Simulation summary

At the PBEsol level, Cs2SI2Br4 (space group I4/mmm, #139) shows a theoretical E_gap of 0.7 eV.
According to HSEsol, VPdAu (space group Pmmm) (+2% uniaxial strain along [001]) has a theoretical E_gap of 0.0 eV.
According to HISS, BaZn2 (space group Imma, #74) has a theoretical E_gap of 0.0 eV.
At the HSE06 level, Sc4IrAu2Zn (space group R-3m, #166) shows a theoretical E_gap of 0.0 eV.
At the r²SCAN level, K2MnSe2 (space group Ibam) (remark: not the ground state) shows a theoretical E_gap of 1.9 eV.
According to HSE12s, SrCaMg4Cu4 (space group P-1, #2) has a theoretical E_gap of 0.0 eV.
At the PBE0 level, Ca3MgS4 (space group Cmmm, #65) shows a theoretical E_gap of 4.3 eV.
At the HSE06 level, BaC2 (space group C2/c) shows a theoretical E_gap of 3.3 eV.
At the HSE06 level, Ba2HfSe4 (space group P2_1/m, #11) (+3.38% [100]/[010] shear strain) shows a theoretical E_gap of 3.0 eV.
According to r²SCAN, ScAgTiSe4 (space group Imma, #74) has a theoretical E_gap of 0.0 eV.
At the HSE06 level, HfZrSi2As2 (space group P4mm, #99) (lattice fixed to that of HfZrGe2As2) shows a theoretical E_gap of 0.0 eV.
According to HSE06, La2YScO6 (space group P-6m2) (-1% uniaxial strain along [0001]) has a theoretical E_gap of 3.0 eV.
According to vdW-DF-cx, MnF3 (space group Pm-3m, #221) (FM spin arrangement) has a theoretical E_gap of 0.0 eV.
At the PBEsol level, Ta3In2 (space group R-3m, #166) (at 2 GPa) shows a theoretical E_gap of 0.0 eV.
At the HSE06 level, BaAl2Zr2O8 (space group P-3, #147) shows a theoretical E_gap of 5.8 eV.
At the HSE06 level, Zn2SbTi3O8 (space group R-3m, #166) (-1% isotropic strain within the (10-10) plane) shows a theoretical E_gap of 0.0 eV.
According to HSE06, Sr2Mg2ZnHg3Si4 (space group Cm) has a theoretical E_gap of 0.0 eV.
At the PBEsol level, Fe6PtPd (space group Fm-3m, #225) shows a theoretical E_gap of 0.0 eV.
At the r²SCAN level, Ba3Ga2O6 (space group I4/mmm, #139) (at 10 GPa) shows a theoretical E_gap of 1.6 eV.
According to HSE06, Cs5AuO2Te (space group P4/mmm, #123) (-0.75% [001] uniaxial strain) has a theoretical E_gap of 2.2 eV.
At the HSEsol level, a sheet of GeBiSbTe4 shows a theoretical E_gap of 0.6 eV.
According to r2SCANh, Al3BAs4 (space group Cm, #8) (lattice fixed to that of Ga3BAs4) has a theoretical E_gap of 1.6 eV.
At the evGW@r2SCAN level, MgC2 (space group P4_2/mnm, #136) shows a theoretical E_gap of 5.2 eV.
According to HSE06, BiNbO4 (space group Cmc2_1, #36) (-2% [100] uniaxial strain) has a theoretical E_gap of 3.8 eV. As measured, unstrained BiNbO4 (phase not stated) has a band gap of 3.5 eV.
At the PBEsol level, VSi2C3 (space group Cm, #8) shows a theoretical E_gap of 0.0 eV.
At the HSE06 level, MgMn7S4Se4 (space group P3m1, #156) (remark: not the ground state) shows a theoretical E_gap of 1.9 eV.
According to PBEsol, Zn2Hg3SSe4 (space group R3m, #160) has a theoretical E_gap of 0.0 eV.
At the r2SCANh level, AlN (space group Fm-3m, #225) (+1.5% axial strain along [001] at fixed cross-section) shows a theoretical E_gap of 6.0 eV. As measured, unstrained AlN (phase not stated) has a band gap of 6.2 eV (extrapolated to 0 K, Varshni fit).
At the HSE06 level, Ba3MoS6 (space group C2/m) shows a theoretical E_gap of 0.6 eV.
At the r²SCAN level, NaIn4I5 (space group R-3m) shows a theoretical E_gap of 1.6 eV.
At the HSE06 level, Ca4Pd3PtZn2 (space group C2) shows a theoretical E_gap of 0.0 eV.
According to BEEF-vdW, MgPbZn2Se4 (space group I-42m, #121) (lattice fixed to that of MgCdZn2Se4) has a theoretical E_gap of 1.0 eV.